TiBr4(ads) → TiBr3(ads) + Br(ads) on Al-terminated Al3Ti(110), CH3-precovered at 7.1 nm⁻², 1.4 nm² surface supercell | rev-vdW-DF2 (remark: the layer has a lower arrangement that the search missed; the search may have missed a lower arrangement of the layer; the layer is metastable; getting through the layer probably has a higher barrier) | Ti-Br distance in the transition state (breaking bond) 3.42 Å | magnitude of the transition state's imaginary frequency (rigid slab) 23 cm-1 | net Bader charge on the adsorbate in the transition state -0.98 e | zero-point correction to the forward barrier -0.01 eV